Calculated properties

harmonic transition-state theory on r2SCAN+rVV10//rev-vdW-DF2 predicts that CH3CHC* → CH2CHC* + H* on Ir(111) (remark: the same calculation in rev-vdW-DF2 missed its lab check on barriers) has a decadic logarithm of the forward rate coefficient in s⁻¹ at 200 °C of 5.9, a decadic logarithm of the forward rate coefficient in s⁻¹ at 300 °C of 7.1, a decadic logarithm of the forward rate coefficient in s⁻¹ at 400 °C of 7.9 and a base-10 logarithm of the per-site reverse rate constant in s⁻¹ at 300 °C and unit coverages of 6.5.